Simulation summary

4H-SiC, substitutional yttrium impurity at the carbon site, 4H, C k site, +3 charge state, off-center Y, resembling a vacancy–interstitial pair, free-carrier scattering neglected, defect concentration 1×10²⁰ cm⁻³ by HSE06 (partly with r2SCAN force constants) + T-matrix and Boltzmann transport (remark: the same calculation in r2SCAN missed its lab check on dopants that give free carriers; the defect's scattering is probably a little low; from a small supercell, whose images affect the defect strongly) -> mean phonon-defect scattering rate (2 THz) 1.3 ns⁻¹, mean phonon-defect scattering rate (3 THz) 16 ns⁻¹, mean phonon-defect scattering rate (4 THz) 340 ns⁻¹, mean phonon-defect scattering rate (6 THz) 210 ns⁻¹, mean phonon-defect scattering rate (8 THz) 240 ns⁻¹, mean phonon-defect scattering rate (12 THz) 250 ns⁻¹
cubic diamond (C), interstitial tungsten atom, defect conc. 1E20/cm³, charge 0 by HSE06 (partly with r2SCAN force constants) + T-matrix and Boltzmann transport (remark: the same calculation in r2SCAN missed its lab check; from a small supercell, whose images affect the defect strongly) -> mean phonon-defect scattering rate (4 THz) 44 ns⁻¹, mean phonon-defect scattering rate (6 THz) 1000 ns⁻¹, mean phonon-defect scattering rate (8 THz) 130 ns⁻¹, mean phonon-defect scattering rate (12 THz) 77 ns⁻¹, mean phonon-defect scattering rate (16 THz) 180 ns⁻¹, mean phonon-defect scattering rate (24 THz) 170 ns⁻¹
alpha-Al₂O₃, Al vacancy, q = -3, defect density 1×10²⁰ cm⁻³, without phonon-carrier scattering by r2SCAN + T-matrix and Boltzmann transport (remark: this method missed its lab check on dopants that give free carriers; the defect's scattering is probably a little low; the change in the bonds probably reaches beyond the atoms calculated; a lower structure may have been missed; this charge state may not be the stable one) -> mean phonon-defect scattering rate (2 THz) 1.2 ns⁻¹, mean phonon-defect scattering rate (3 THz) 5.8 ns⁻¹, mean phonon-defect scattering rate (4 THz) 20 ns⁻¹, mean phonon-defect scattering rate (6 THz) 160 ns⁻¹, mean phonon-defect scattering rate (8 THz) 190 ns⁻¹, mean phonon-defect scattering rate (12 THz) 220 ns⁻¹
MgO (magnesium oxide), substitutional cadmium impurity at the magnesium site, defect conc. 1E20/cm³, charge 0 by PBEsol (partly with r2SCAN force constants) + T-matrix and Boltzmann transport (remark: the same calculation in r2SCAN missed its lab check) -> mean phonon-defect scattering rate (2 THz) 2.0 ns⁻¹, mean phonon-defect scattering rate (3 THz) 23 ns⁻¹, mean phonon-defect scattering rate (4 THz) 320 ns⁻¹, mean phonon-defect scattering rate (6 THz) 70 ns⁻¹, mean phonon-defect scattering rate (8 THz) 43 ns⁻¹, mean phonon-defect scattering rate (12 THz) 130 ns⁻¹